InGaAl4Sb4P2 in Cm; r2SCAN+D3(BJ); computed VBM–CBM gap 0.48 eV
Ba2PbTe3 in P-3m1; HSE06 hybrid DFT; computed VBM–CBM gap 2.30 eV
Mg2AlSbN4 in Pmn21; PBEsol+D3; computed VBM–CBM gap 1.79 eV
Na8Mo2N4SO3 in P1, at 7.5 GPa; HSE06 hybrid DFT; computed VBM–CBM gap 3.73 eV
In3GaAl3N7 in R3m; HSE06 hybrid DFT; computed VBM–CBM gap 1.67 eV
FeSb2O6 in P-31c; r2SCAN meta-GGA; computed VBM–CBM gap 0.00 eV
Hf3S in P6322; HSE06 hybrid DFT; computed VBM–CBM gap 0.00 eV
Ag8CuSn3 in P3m1; HSE06+D3(BJ); computed VBM–CBM gap 0.00 eV
Ta2Ru in C2/m; HSE06 hybrid DFT; computed VBM–CBM gap 0.00 eV
BiAsTe3 in R3m; rVV10 (remark: doubtful: the gap is so narrow that the bands may be crossed or inverted); computed VBM–CBM gap 0.12 eV
Ba2Sr2Se3Te in I4/mmm, at 4 GPa; TM; computed VBM–CBM gap 1.66 eV
MnRhCoSi in F-43m; HSE06 hybrid DFT; computed VBM–CBM gap 0.00 eV
Sc4CoAg3 in P4/mmm, +2.4% [001] uniaxial strain; DFT (PBEsol); computed VBM–CBM gap 0.00 eV
CoBr3 in C2/m; DFT-LDA; computed VBM–CBM gap 0.55 eV
Cr2MoSe4Te2 in P3m1, at 3 GPa; HSEsol (remark: not the ground state; doubtful); computed VBM–CBM gap 0.00 eV
CSe2 in Pbcn; HSE06+D3; computed VBM–CBM gap 3.14 eV
Cu9Hg2Ge in P4/mmm, on the lattice of Cu9Zn2Ge; DFT-LDA; computed VBM–CBM gap 0.00 eV
Ru5Rh in C2/m; HSE06 hybrid DFT; computed VBM–CBM gap 0.00 eV
RbAgSiCl6 in P312; rMS-RPBEl; computed VBM–CBM gap 3.22 eV
double perovskite Ca2LaNbO6, +1% [001] uniaxial strain; M05-2X; computed VBM–CBM gap 8.20 eV
Ge2Sb2Se5 in P3m1; revTPSS; computed VBM–CBM gap 0.00 eV
Au2CdGeSe2Te2 in Fmm2, at the lattice parameters of Ag2CdGeSe2Te2; OFR2; computed VBM–CBM gap 0.00 eV
Tl2MnSnTe4 in I-42m, +2% biaxial strain in the (001) plane, other dimensions held; PBEsol+DMFT; computed VBM–CBM gap 0.96 eV
CaInBr3 in R3m; DD-RSH-CAM; computed VBM–CBM gap 5.67 eV